First-principles data

HSE06 hybrid DFT run on trigonal Cd₅CuO₆ (cadmium copper oxide) (P31m, trigonal) (remark: doubtful) finished: calculated energy gap = 0.78 eV
DFT (PBEsol) run on AgBiTe (C2/c) finished: E_form = -0.02 eV atom⁻¹
OFR2 run on hexagonal zirconium digermanide (P6/mmm, hexagonal) finished: E_form = -0.10 eV atom⁻¹
MS0 run on monoclinic MgZr₂N (magnesium zirconium nitride) (C2/m, monoclinic) (remark: doubtful) finished: density of states within about 0.2 eV of the Fermi energy = 0.647 states/eV per atom, average Fermi velocity = 3.233 10⁵ m/s
GW (G0W0 from r2SCAN) run on monoclinic Al₄Ge₄Te₃S (Pm, monoclinic), in the unit cell of Ga₄Ge₄Te₃S finished: calculated lowest direct bandgap = 1.456 eV
r2SCAN meta-GGA run on orthorhombic Co₅TlF₁₂ (cobalt thallium fluoride) (Cmmm, orthorhombic) finished: net magnetic moment μ = 0.14 μ_B/atom
HSE06+BSE run on rhombohedral Cs₃SbF₆ (R3, rhombohedral) finished: E_b^exc of the direct-exciton ground state = 1.754 eV, lowest optically allowed excitonic transition energy = 4.057 eV, refractive index n at 589 nm with electron-hole interaction = 1.682
DFT (PBEsol) run on tetragonal Li₂MgSnTe₄ (lithium magnesium tin telluride) (I4̄, tetragonal) finished: volume = 32.2 Å³/atom
MS-B86bl run on tetragonal Ti₂MnIn intermetallic (P4/mmm, tetragonal), pressure: 8 GPa finished: calculated energy gap = 0.00 eV
DFT-LDA run on monoclinic C₂₈H₁₆N₂ (C2/c, monoclinic), +1.2% [010]/[001] shear strain (remark: doubtful) finished: direction-averaged hole mass m_h (harmonic mean) = 5.197 m₀
PET-OMat-S (machine-learned potential) run on cubic UPt₄Cd intermetallic (F4̄3m, cubic) (remark: not the ground state) finished: G_VRH = 77.79 GPa, VRH Young's modulus = 202.1 GPa, elastic stiffness constant C11 = 239.5 GPa, elastic stiffness constant C12 = 131.4 GPa, elastic stiffness constant C44 = 99.32 GPa, Poisson's ratio ν_H in the Hill approximation = 0.299
OFR2 run on trigonal GaAlNBi (P3m1, trigonal) finished: density of states within about 0.2 eV of the Fermi energy = 0.278 states/eV per atom
rMS-RPBEl run on TaS2H (R3m) (remark: doubtful) finished: average electron effective mass = 0.40 m₀
r2SCAN meta-GGA run on Y2CoCuO6 (R-3) finished: volume = 10.5 Å³/atom
r2SCAN meta-GGA run on Ac2CrAlO6 (P4/mmm) (remark: not the ground state) finished: net magnetic moment μ = 0.30 μ_B/atom
BEEF-vdW run on orthorhombic MnFe₅ intermetallic (Amm2, orthorhombic) finished: net magnetic moment μ = 0.04 μ_B/atom